DFT results

- Mg<sub>2</sub>SiO<sub>4</sub> (Fddd): rigid-ion Morse (force field) energy relative to the Fd-3m structure 145.3 meV/atom
- Mg<sub>2</sub>GeO<sub>4</sub> (Fddd): vdW-DF-cx (remark: doubtful: it includes the strain energy of another functional's geometry) energy relative to the Fd-3m structure 104.2 meV/atom
- Mg<sub>2</sub>SnO<sub>4</sub> (Pbam): DFT-r2SCAN energy relative to the Fd-3m structure 8.18 meV/atom
- Cu<sub>2</sub>In (I4/mmm): DFT-PBEsol (remark: doubtful) energy relative to the Fd-3m structure 63.95 meV/atom